Compound	Space group	System	Functional	Remark	Result	lab value
TaK₃O₈	I4̄2m, no. 121	under biaxial strain of +0.75% in the (001) plane	PBEsol	doubtful: two programs disagree under PBEsol	hole eff. mass (directional harmonic avg.) 3.552 m0	-
InGaAl2N4	P-42m	-	LDA	-	calculated E_g (direct) 1.978 eV	-
bcc cesium	-	-	optB88-vdW	-	B_0 3 GPa	bulk modulus = 2.1 GPa (bcc)
WTe2	-	sheet	PBE	-	ionization potential 4.69 eV	-
PbTiPBr	-	sheet, at the lattice parameters of ZrPbPBr	PBEsol	-	net magnetic moment μ 0.09 μB per atom	-
ordered Hg₀.₂₅Zn₀.₇₅S₀.₇₅Se₀.₂₅	P3m1, no. 156	-	PBE0@PBE	-	calculated E_g (direct) 2.505 eV	-
cristobalite-type boron arsenate	-	-	LDA	-	E_form -1.85 eV atom⁻¹	-
ordered Na₁.₅Li₁.₅Sb	P3m1, no. 156	at the lattice parameters of Na₃Li₃As₂	HSE06@PBE	-	calculated E_gap 1.26 eV	-
Al₂Ga₄N₅Sb	P3m1, no. 156	-	SevenNet-0 (machine-learned potential)	-	lowest optical phonon frequency at Γ (imaginary shown as negative) 23.44 cm^-1	-
strontium aluminum niobate (Sr₂AlNbO₆)	P4/mmm, no. 123	biaxially strained by +1.6% in the (001) plane, cell otherwise fixed	PBE	-	calculated E_g (direct) 1.180 eV	-
Al₂GaP₂As	Imm2, no. 44	-	GFN1-xTB (tight binding)	-	volume per atom 21.8 Å^3/atom	-
ordered Ba₀.₅Sr₀.₅TiO₃	P4/mmm, no. 123	biaxially strained by +1.5% in the (100) plane, cell otherwise fixed	PBEsol	-	effective mass of electrons 0.58 m0	-
ordered Hf₀.₃₇₅Zr₀.₆₂₅N	P6̄m2, no. 187	+1.5% strain along the [0001] axis, no transverse cell relaxation	r²SCAN	-	near-Fermi-level density of states (DOS, window half-width ≈ 0.4 eV) 0.262 states/eV per atom; strain energy per atom 4.356 meV/atom; σ_uniaxial (tensile > 0) 8.049 GPa	-
Mo₃SiC₄	P4̄3m, no. 215	-	SevenNet-l3i5 (machine-learned potential)	-	elastic modulus C11 244.7 GPa; elastic modulus C12 194.1 GPa; elastic modulus C44 -3.67 GPa	-
Co₃Hf₃GeSi₂	P6̄, no. 174	-	PBEsol	-	E_form -0.81 eV atom⁻¹	-
Ta5Ge3	I4/mcm	-	PET-OMAD-S (machine-learned potential)	-	volume per atom 16.2 Å^3/atom	-
ordered Mg₀.₅Cd₀.₅Te	P4/mmm, no. 123	uniaxial [001] strain of -1.5%	revPBE	-	near-Fermi-level density of states (DOS, window half-width ≈ 0.2 eV) 0.215 states/eV per atom; mean Fermi velocity ⟨v_F⟩ 4.498 10⁵ m/s	-
indium monotelluride (InTe)	C2/m, no. 12	at a pressure of 1.5 GPa	LDA	doubtful: it includes the strain energy of another functional's geometry	H − H(R3m) -45.71 meV/atom	-
Cd₂AsBr	P3m1, no. 156	-	optB88-vdW	-	elastic modulus C44 3.84 GPa; Poisson's ratio from the Hill-averaged bulk and shear moduli 0.391; polycrystalline longitudinal elastic wave velocity v_l 2.732 km/s; transverse elastic wave velocity in the polycrystal 1.155 km/s; Debye temperature (elastic) 121.7 K	-
In₃Te₄	R3̄m, no. 166	under biaxial strain of +0.8% in the (0001) plane	LDA	-	near-Fermi-level density of states (DOS, window half-width ≈ 0.2 eV) 0.260 states/eV per atom; strain energy per atom 1.035 meV/atom; average in-plane normal stress (+ tensile, − compressive) 0.631 GPa	-
Ga2AlAs3	P3m1	+0.8% biaxial strain in the (0001) plane	PET-OMAD-S+D3(BJ) (machine-learned potential)	without LO-TO splitting	highest-frequency Γ mode without LO–TO splitting 367 cm^-1	-
InTlAsBr	Fmmm, no. 69	under biaxial strain of +2% in the (100) plane	PBE	doubtful: it includes the strain energy of another functional's geometry	strain energy per atom -8.975 meV/atom	-
ordered SrZr₀.₅Ti₀.₅O₃	Amm2, no. 38	Amm2 symmetry before relaxation	LDA	doubtful: it includes the strain energy of another functional's geometry	E_form -3.59 eV atom⁻¹	-
SnInCu₃Ni₃	Pmm2, no. 25	-	AM05	doubtful: it includes the strain energy of another functional's geometry	E_form 0.38 eV atom⁻¹	-